F diffusion in bulk hcp Ru by r2SCAN (remark: this method missed its lab check) => total activation energy for diffusion 1.94 eV
Zr diffusion along the Σ11 symmetric tilt grain boundary of fcc Rh with boundary plane (113) and tilt axis [11̄0] by PBEsol (remark: the same calculation in r2SCAN missed its lab check) => Ea along [11̄0], with any defect formation energy included 2.66 eV, Ea along [332̄], with any defect formation energy included 3.49 eV, change in diffusion activation energy from bulk to boundary (direction of lowest activation energy) -1.14 eV, Qgb,min − Q_bulk + E_seg -1.45 eV